DFT results

Q: What does DFT-r2SCAN give for the B_i–Cl_Cu defect pair in Cu (space group Fm-3m, #225) (108-site supercell, pair distance 1.95 Å, no shared host neighbors, B coordinated to 5 Cu) (remark: not checked against measurements; the lone B has another site of nearly the same energy)?
A: The binding energy Eb (positive values indicate an attractive interaction) is -0.158 eV.

Q: What does RPBE on r2SCAN+rVV10 geometries give for one ruthenium atom on free-standing monolayer 1H-WS2 with oxygen in place of one sulfur of the upper face (remark: the same calculation in r2SCAN+rVV10 missed its lab check)?
A: The depth of the deepest binding site below the free-atom energy (positive if bound) is 1.94 eV, the energy at the top of the pass-through barrier, relative to the atom far from the sheet is 2.27 eV, the energy relative to an adatom on the pristine sheet at its deepest site is -0.01 eV and the energy difference between the penetration transition state and an adatom on the pristine sheet, positive if the transition state is higher is 4.20 eV.

Q: What does rev-vdW-DF2 on r2SCAN+rVV10 geometries give for one Al atom on a perfect, vacancy-free 1T-HfS2 ML sheet (freestanding) (remark: the same calculation in r2SCAN+rVV10 missed its lab check)?
A: The depth of the deepest binding site below the free-atom energy (positive if bound) is 2.48 eV.

Q: What does rev-vdW-DF2 on r2SCAN+rVV10 geometries give for one Al atom on free-standing graphene with a divacancy rebuilt as three pentagons and three heptagons (remark: the same calculation in r2SCAN+rVV10 missed its lab check)?
A: The depth of the deepest binding site below the free-atom energy (positive if bound) is 2.53 eV, the energy at the top of the pass-through barrier, relative to the atom far from the sheet is 1.80 eV, the energy relative to an adatom on the pristine sheet at its deepest site is -1.39 eV and the energy difference between the penetration transition state and an adatom on the pristine sheet, positive if the transition state is higher is 2.94 eV.

Task: estimate the r2SCAN+rVV10 result for isolated Na atom on substrate-free 1H-MoSe2 single layer with a through-thickness Se divacancy, one Se atom missing from each face at the same lateral site (remark: this method missed its lab check).
Answer: depth of the deepest binding site below the free-atom energy (positive if bound) 2.25 eV, energy at the top of the pass-through barrier, relative to the atom far from the sheet 2.08 eV, energy at the most stable site relative to bulk Na -1.12 eV, formation energy of the pass-through transition state, referenced to bulk Na 3.21 eV, energy relative to an adatom on the pristine sheet at its deepest site -1.06 eV and energy difference between the penetration transition state and an adatom on the pristine sheet, positive if the transition state is higher 3.26 eV

Q: What does HSE06+rVV10 on r2SCAN+rVV10 geometries give for one Zr atom on free-standing monolayer 1H-WS2 with two S vacancies, one in each face and as close as they can be (remark: the same calculation in r2SCAN+rVV10 missed its lab check)?
A: The depth of the deepest binding site below the free-atom energy (positive if bound) is 6.24 eV, the energy at the top of the pass-through barrier, relative to the atom far from the sheet is -1.50 eV, the energy relative to an adatom on the pristine sheet at its deepest site is -3.90 eV and the energy difference between the penetration transition state and an adatom on the pristine sheet, positive if the transition state is higher is 0.84 eV.

Q: What does HSE06+rVV10 on r2SCAN+rVV10 geometries give for single Sn atom on free-standing graphene with a six-atom vacancy (one ring removed) whose 6 edge atoms are each terminated by one H (remark: the same calculation in r2SCAN+rVV10 missed its lab check)?
A: The depth of the deepest binding site below the free-atom energy (positive if bound) is 1.32 eV, the energy at the top of the pass-through barrier, relative to the atom far from the sheet is 0.51 eV, the energy relative to an adatom on the pristine sheet at its deepest site is -0.86 eV and the energy difference between the penetration transition state and an adatom on the pristine sheet, positive if the transition state is higher is 0.96 eV.

Task: estimate the RPBE on rev-vdW-DF2 geometries result for one Pt atom on a substrate-free 1H-TaS2 single layer with an isolated S vacancy in the upper atomic plane of S (remark: the same calculation in r2SCAN+rVV10 missed its lab check).
Answer: depth of the deepest binding site below the free-atom energy (positive if bound) 4.97 eV, energy at the top of the pass-through barrier, relative to the atom far from the sheet -2.10 eV, energy relative to an adatom on the pristine sheet at its deepest site -1.90 eV and energy difference between the penetration transition state and an adatom on the pristine sheet, positive if the transition state is higher 0.98 eV

Task: estimate the rev-vdW-DF2 result for isolated Sb atom on substrate-free 1H-TaS2 single layer with a through-thickness S divacancy, one S atom missing from each face at the same lateral site (remark: the same calculation in r2SCAN+rVV10 missed its lab check).
Answer: depth of the deepest binding site below the free-atom energy (positive if bound) 3.32 eV, energy at the top of the pass-through barrier, relative to the atom far from the sheet -2.29 eV, energy at the most stable site relative to bulk Sb -0.40 eV, formation energy of the pass-through transition state, referenced to bulk Sb 0.63 eV, energy relative to an adatom on the pristine sheet at its deepest site -0.86 eV and energy difference between the penetration transition state and an adatom on the pristine sheet, positive if the transition state is higher 0.17 eV

Q: What does RPBE on r2SCAN+rVV10 geometries give for one Mg atom on free-standing monolayer 1H-WSe2 with one Se vacancy in the upper face (remark: the same calculation in r2SCAN+rVV10 missed its lab check)?
A: The depth of the deepest binding site below the free-atom energy (positive if bound) is 0.62 eV and the energy relative to an adatom on the pristine sheet at its deepest site is -0.67 eV.

Q: What does rev-vdW-DF2 on r2SCAN+rVV10 geometries give for one Cd atom on free-standing monolayer 1H-WS2 with one S vacancy in the upper face (remark: the same calculation in r2SCAN+rVV10 missed its lab check)?
A: The depth of the deepest binding site below the free-atom energy (positive if bound) is -0.18 eV, the energy at the top of the pass-through barrier, relative to the atom far from the sheet is 6.90 eV, the energy relative to an adatom on the pristine sheet at its deepest site is 0.35 eV and the energy difference between the penetration transition state and an adatom on the pristine sheet, positive if the transition state is higher is 7.06 eV.

Task: estimate the RPBE on r2SCAN+rVV10 geometries result for Sr adatom on free-standing N-doped monovacancy graphene, with the 3 atoms around the C vacancy replaced by N (remark: the same calculation in r2SCAN+rVV10 missed its lab check).
Answer: depth of the deepest binding site below the free-atom energy (positive if bound) 3.77 eV, energy at the top of the pass-through barrier, relative to the atom far from the sheet 2.50 eV, energy relative to an adatom on the pristine sheet at its deepest site -3.41 eV and energy difference between the penetration transition state and an adatom on the pristine sheet, positive if the transition state is higher 2.86 eV